Computed values

FePdAl2 (P4/mmm) was studied in DFT (PBEsol), where its computed energy gap equals 0.00 eV.
Within MACE-MPA-0 (machine-learned potential), V4CrMo5 (Amm2) is found to have a bulk modulus B of 281 GPa.
SrAg2Te2 (I4/mmm) was studied in hybrid DFT (HSE06), where its computed Eg (direct) equals 1.324 eV.
VNi2Si2 (I4/mmm) was studied in DFT (PBEsol), where its volume equals 12.1 Å³ per atom.
Within DFT (r2SCAN), YGe2NbO8 (I-4) is found to have a minimum optical phonon frequency ω_min at the Γ point (imaginary modes negative) of 146.6 cm⁻¹, a directionally averaged lattice thermal conductivity κL at 300 K of 7.246 W/m·K, a κ_lat ⊥ c at 300 K of 8.440 W/m·K, a c-axis component of the lattice thermal conductivity tensor at 300 K of 4.859 W/m·K and an orientation-averaged phonon thermal conductivity at 300 K for isotopically pure material of 7.293 W/m·K.
GaBNP (P3m1) (-1.2% biaxial strain in the (0001) plane) was studied in PET-OMat-S (machine-learned potential), where its directionally averaged lattice thermal conductivity κL at 300 K equals 123.8 W/m·K, its κ_lat ⊥ c at 300 K equals 146.4 W/m·K, its c-axis component of the lattice thermal conductivity tensor at 300 K equals 78.44 W/m·K and its orientation-averaged phonon thermal conductivity at 300 K for isotopically pure material equals 132.4 W/m·K.
Within r2SCAN+D3(BJ)-ATM, LaAgO2 (P63/mmc) is found to have a minimum optical phonon frequency ω_min at the Γ point (imaginary modes negative) of 22.94 cm⁻¹, a mean electronic dielectric constant ε∞ of 4.491, a zero-frequency electronic refractive index (directional average) of 2.119 and a refractive index difference ne − no of -0.060.
Within DFT (PBEsol), Mg2Cd2HgTe5 (Imm2) (+1.6% biaxial strain in the (100) plane) (remark: without LO-TO splitting) is found to have a highest optical phonon frequency at Γ of 243 cm⁻¹.
Sc2AlGaN4 (C2/m) was studied in PET-OMat-S (machine-learned potential) (remark: without LO-TO splitting), where its highest optical phonon frequency at Γ equals 642 cm⁻¹.
Within DFT (r2SCAN), MgBe2SeS2 (Cc) is found to have a maximum zone-centre vibrational frequency of the computational cell of 551.8 cm⁻¹ and a formation energy referenced to the Cc phases of MgBe2Se3 and MgBe2S3 of 3.554 meV atom⁻¹.
Zn3Hg3Se5Te (P3m1) was studied in Stillinger-Weber (force field), where its Voigt–Reuss–Hill shear modulus equals 21.73 GPa, its Young's modulus (Voigt–Reuss–Hill average) equals 58.12 GPa, its elastic constant C11 equals 95.86 GPa, its elastic constant C12 equals 46.94 GPa, its elastic constant C13 equals 40.85 GPa and its elastic constant C33 equals 87.52 GPa.
Within WC, InBi (indium bismuthide) (P4/nmm) (+2.4% biaxial strain in the (001) plane, other dimensions held) is found to have an average band velocity magnitude at EF of 6.275 10⁵ m/s.
Ag2CdGeSeTe3 (Cm) (+1% uniaxial strain along [100]) was studied in DFT (r2SCAN), where its computed Eg (direct) equals 0.174 eV.
Within hybrid DFT (HSE06), NbNi2 (I4/mmm) is found to have a computed energy gap of 0.00 eV.
ordered RbCl0.25Br0.75 (Pm-3m) (+1.2% uniaxial strain along [110]) was studied in DD-RSH-CAM, where its computed energy gap equals 7.87 eV.
ordered ScSi1.5Ge0.5 (R-3m) (on the lattice of Sc2Al3Ge) was studied in AM05, where its computed energy gap equals 0.00 eV.